First-principles data

| crystal | symmetry | case | method | remark | result |
|---|---|---|---|---|---|
| monoclinic hafnium oxide | P2_1/c, #14 | Pd-on-Hf substitution, charge -1, spin 1/2, about C1 symmetry, nucleus: O with 3 Hf at 2.14 to 2.25 Å and 1 Pd at 2.16 Å, 2.16 Å from the atom with the most spin | r²SCAN on HSE06 geometries | in a test radical the isotropic part was over 25% off the all-electron value | isotropic ¹⁷O hyperfine constant A_iso -11.5 MHz; anisotropic part b of the ¹⁷O hyperfine interaction (A∥ = a_iso + 2b) -3.13 MHz |
| monoclinic zirconia | - | N-on-O substitution neighboring a Sc-on-Zr substitution, charge +1, spin 1/2, on the O site with 3 Zr at a mean 2.09 Å, about C1 symmetry, nucleus: O with 1 N at 1.38 Å, 1 Sc at 2.27 Å and 2 Zr at 2.28 Å, 1.38 Å from the atom with the most spin | PBEsol on HSE06 geometries | - | isotropic ¹⁷O hyperfine constant A_iso -5.40 MHz; anisotropic part b of the ¹⁷O hyperfine interaction (A∥ = a_iso + 2b) -23.1 MHz; e²qQ/h for ¹⁷O -10.6 MHz; Voronoi spin population of the atom 0.136 electrons |